Within r²SCAN, FeSn$_{22}$SbO$_{48}$ (space group Cmm2) is found to have a formation energy per atom of -1.84 eV per atom.

PuB$_6$O$_{12}$ (space group R$\bar{3}$) was studied in r2SCAN+rVV10, where its formation energy per atom equals -2.47 eV per atom.

YSnGe (space group Cmcm) was studied in r²SCAN, where its formation energy per atom equals -0.68 eV per atom.

Within r²SCAN, NaSi$_2$N$_3$ (space group Cmc2$_1$) is found to have a formation energy per atom of -1.22 eV per atom.

NbIn$_4$ (space group Im$\bar{3}$m) was studied in r²SCAN, where its formation energy per atom equals -0.01 eV per atom.

Within r²SCAN, TiMnIr$_2$ (space group Fm$\bar{3}$m) is found to have a formation energy per atom of -0.78 eV per atom.

Within r2SCAN+rVV10, Li$_4$Bi$_3$SbSe$_8$ (space group R$\bar{3}$m) is found to have a formation energy per atom of -0.80 eV per atom.

Within r²SCAN, Si$_7$O$_4$N$_6$ (space group Cmc2$_1$) is found to have a formation energy per atom of -1.82 eV per atom.

Within r2SCAN+rVV10, Bi$_4$As$_8$O$_{17}$ (space group Pc) is found to have a formation energy per atom of -1.29 eV per atom.

Within r²SCAN, TaPt4Zn3 (space group P4/mmm) is found to have a formation energy per atom of -0.65 eV per atom.

Sr8Ti7SiO24 (space group P4/m) was studied in r²SCAN, where its formation energy per atom equals -3.40 eV per atom.

GeMo3O8 (space group P63mc) was studied in HSE, where its formation energy per atom equals -1.76 eV per atom.

Within r²SCAN, FeCo3Ga4 (space group P4/mmm) is found to have a formation energy per atom of -0.14 eV per atom.

Within r²SCAN, PrNdF6 (space group P321) is found to have a formation energy per atom of -4.45 eV per atom.

Ti$_6$Nb$_{21}$C$_{26}$ (space group Fm$\bar{3}$m) was studied in r²SCAN, where its formation energy per atom equals -0.73 eV per atom.

SbB$_3$Se$_6$ (space group P$\bar{1}$) was studied in r2SCAN+rVV10, where its formation energy per atom equals -0.16 eV per atom.

germanium-I was studied in r2SCAN+rVV10, where its formation energy per atom equals 0.00 eV per atom.

Within r2SCAN+rVV10, LaBr2Cl (space group P21/m) is found to have a formation energy per atom of -2.49 eV per atom.

V$_2$S (space group P4/nmm) was studied in r²SCAN, where its formation energy per atom equals -0.72 eV per atom.

Within r²SCAN, Na2Si6O13 (space group P21/c) is found to have a formation energy per atom of -2.89 eV per atom.

Within r²SCAN, Cu$_3$Mg$_2$SbO$_6$ (space group P6$_3$22) (spin-paired calculation) is found to have a formation energy per atom of -1.71 eV per atom.

hexagonal close-packed nickel was studied in r²SCAN, where its formation energy per atom equals 0.05 eV per atom.

Within r²SCAN, BiHfTaO$_6$ (space group P312) is found to have a formation energy per atom of -2.81 eV per atom.

NiPt2 (space group Pnma) was studied in r²SCAN, where its formation energy per atom equals -0.10 eV per atom.

copper(II) tetracyanoborate (space group C2/m) was studied in r2SCAN+rVV10, where its formation energy per atom equals 0.32 eV per atom.

Within r²SCAN, BeAl$_2$ThN$_4$ (space group I$\bar{4}$2m) is found to have a formation energy per atom of -1.24 eV per atom.

Within r²SCAN, Ta$_4$WC$_4$ (space group I4/m) is found to have a formation energy per atom of -0.58 eV per atom.

Within r2SCAN+rVV10, UO2Cl2 (space group Pnma) is found to have a formation energy per atom of -2.65 eV per atom. Measurements on it find a formation enthalpy of -1244 kJ/mol, or -2.579 eV/atom (298 K).

Within r²SCAN, W2MoAu2Si5 (space group Pmmn) is found to have a formation energy per atom of -0.24 eV per atom.

BiSb$_4$Te$_2$ (space group P$\bar{3}$m1) was studied in r2SCAN+D4, where its formation energy per atom equals -0.11 eV per atom.

SnSi2O5 (space group P21/c) was studied in r²SCAN, where its formation energy per atom equals -2.58 eV per atom.

La$_6$NbO$_{12}$ (space group R$\bar{3}$) was studied in GGA-PBEsol, where its formation energy per atom equals -3.28 eV per atom.